DFT results

Compound	System	Theory	Remark	Result
InGaZnO4 quenched into the amorphous state at 3 K ps⁻¹	metal atom (of those within 4 Å) whose 1s level changes most at an O vacancy (charge +2)	LAK on r2SCAN geometries	such values missed their lab check; a learned potential made the glass; some sites include a lasting rearrangement of the glass	absolute ⁶⁷Zn C_Q (mean of 11 sites where that metal is Zn) 38.6 MHz; minimum absolute nuclear quadrupole coupling constant C_Q of zinc-67 among 11 sites where that atom is zinc 20.0 MHz; maximum absolute nuclear quadrupole coupling constant C_Q of zinc-67 among 11 sites where that atom is zinc 55.7 MHz; 1σ dispersion in the magnitude of C_Q (e²qQ/h) for ⁶⁷Zn over 11 zinc sites 12.7 MHz; size of the quadrupole coupling C_Q of ⁶⁷Zn (mean over the 4 sites where it's bonded to 3 O) 52.7 MHz; size of the quadrupole coupling C_Q of ⁶⁷Zn (mean over the 7 sites where it's bonded to 4 O) 30.6 MHz
amorphous InZnO_x (In/Zn = 1/3)	nearest metal to an H on metal at an O vacancy holding two H (charge 0)	HSE06 on r2SCAN geometries	such values missed their lab check; a learned potential made the glass; some sites include a lasting rearrangement of the glass	absolute ⁶⁷Zn C_Q (mean of 7 sites where that metal is Zn) 20.3 MHz; minimum absolute nuclear quadrupole coupling constant C_Q of zinc-67 among 7 sites where that atom is zinc 14.6 MHz; maximum absolute nuclear quadrupole coupling constant C_Q of zinc-67 among 7 sites where that atom is zinc 30.8 MHz; 1σ dispersion in the magnitude of C_Q (e²qQ/h) for ⁶⁷Zn over 7 zinc sites 5.2 MHz